Task: estimate the r2SCAN meta-GGA result for missing In atom near the interface of an Al2O3 film on In0.5Ga0.5As(110) (7.0 Å toward the In0.5Ga0.5As interior from interface 2, at the lower (110) face of In0.5Ga0.5As against Al2O3, 4 As neighbour shell) (remark: one site in one model; one charge is only metastable; the same calculation in HSE06 missed its lab check).
Answer: transition level above valence band of In0.5Ga0.5As (-2/-3) 0.40 eV